Simulation summary

SnSiTe, Ge incorporated on the Si sublattice in a sheet, Ge doping level: 25% / GGA-PBEsol / density of states within about 0.4 eV of the Fermi level 0.459 states/eV per atom
orthorhombic cesium lead bromide (No. 62), (010) face, 7.0 Å thick / GGA-PBE / mean distance to the nearest neighbour 3.030 Å / distance between the film's outermost nuclei 6.808 Å / shortest distance between two atoms 2.741 Å
ZrPtSi (Pnma), neutral Si-on-Pt antisite, 24-atom cell / GGA-PBE / mean outward shift of the defect site's first shell of neighbours 0.006 Å / largest shift of a host atom 0.221 Å
monoclinic Sn₃S₂Se₄ (No. 12), two-dimensional crystal, 1L nanosheet / HSE06@PBE / electron affinity 5.0 eV